crystal  symmetry  system  method  remark  result
molybdenum cobalt nickel silicide MoCo2NiSi5  Cm  +1% [001] uniaxial strain, lateral dimensions fixed  MACE-MPA-0 (machine-learned potential)  -  energy relative to the unstrained structure 1.082 meV/atom; uniaxial stress (+ tensile, − compressive) 2.528 GPa
Ba1 Ca1 Co4 Mg4 Sn8 Sr2  I4/mmm  -  DFT (PBEsol)  without LO-TO splitting  highest-frequency Γ mode without LO–TO splitting 357 1/cm
CaBr2 (calcium dibromide)  R-3m  keeping the SrBr2 lattice  r²SCAN+rVV10  -  conduction-band effective mass 0.39 m_0
Cd5 S2 Se1 Te2  Cm  -  Stillinger-Weber (force field)  without LO-TO splitting  highest-frequency Γ mode without LO–TO splitting 356 1/cm
Pt2Al3 intermetallic  P-3m1  [0001], [1-100] shear strain component = +2.25%  HSE06 hybrid DFT  -  computed band gap 0.0 eV
CoCu4Al7 intermetallic  Cmm2  at 16 GPa  SCAN  -  DOS near E_F (about ±0.4 eV) 0.351 states/eV per atom
As1 In1 S4  I-4  -  r2SCAN meta-GGA  -  bulk modulus 19 GPa
Ca2AlGaN2  P4mm  -  DFT (PBEsol)  -  mean atomic volume 16 Å3/atom